Simulation summary

| crystal | space group | system | theory | remark | result |
|---|---|---|---|---|---|
| orthorhombic ordered Cd0.25Hg0.75Se0.5Te0.5 | Cmm2 | - | Stillinger-Weber (force field) | - | shear modulus (Hill average) 17.95 GPa; Young's modulus (Hill average) 47.73 GPa; Poisson's ratio (Hill average) 0.329; longitudinal speed of sound in a polycrystal 3.048 km/s; transverse speed of sound in a polycrystal 1.538 km/s; elastic Debye temperature 163.7 K |
| A15 trichromium silicide | - | -3.6% (001) biaxial strain, out-of-plane dimension fixed | HSE | - | density of states within about 0.2 eV of the Fermi level 0.456 states/eV per atom; energy relative to the unstrained cell 69.97 meV/atom; mean in-plane stress, positive in tension -31.08 GPa |
| rhombohedral Ag3SbTe3 | R3c | - | HISS+SOC | - | calculated smallest direct gap 1.744 eV |
| rhombohedral AgIrS2 | R-3m | - | GGA-PBEsol | doubtful | static dielectric constant 13.0 |